{"formula": "Pt7 Si2 Zn1", "sg": "#139", "case": "neutral silicon self-interstitial, 30-site supercell", "xc": "MS-PBEl", "mean density of states in a window of roughly ±0.4 eV centred on EF [states/eV per atom]": 0.384}
{"formula": "Co1 Ga1 Ru1 Zr1", "sg": "#216", "case": "manganese substituting for cobalt, 25% Mn doping", "xc": "r2SCAN", "mean density of states in a window of roughly ±0.4 eV centred on EF [states/eV per atom]": 0.323, "spin polarisation near the Fermi level [%]": 47.94, "M_tot per cell [μ_B]": 4.079, "maximum spin magnetic moment on a single atom [μ_B]": 3.479}
{"formula": "Ru2Al3", "sg": "I4/mmm", "case": "Ag substituting for Ru, 1 in 10", "xc": "PBEsol", "mean density of states in a window of roughly ±0.4 eV centred on EF [states/eV per atom]": 0.262}
{"formula": "Ti3WCo2", "sg": "P4/mmm", "xc": "PBEsol+SOC", "mean density of states in a window of roughly ±0.4 eV centred on EF [states/eV per atom]": 0.964}